DFT results

formula & space group & system & functional & remark & result \\
\hline
Ti5Mn4Co & P4/mmm & neutral Ti vacancy (site 1 of 3), 40-atom cell, from the pure elements & DFT-PBEsol & - & formation energy 4.35 eV \\
CaRuFeP$_{2}$ & I$\bar{4}$m2, #119 & - & r2SCAN+rVV10 & - & density of states within about 0.4 eV of the Fermi level 0.390 states/eV per atom \\
Cs$_{2}$AgCl$_{7}$(010) surface & I4/mmm, #139 & 7.6 Å slab & DFT-HSE06 & - & electron affinity 5.72 eV \\
Sc2Ga3AlN6 & Cmmm & - & r2SCAN+rVV10 & doubtful: it includes the strain energy of another functional's geometry & formation energy -1.06 eV/atom \\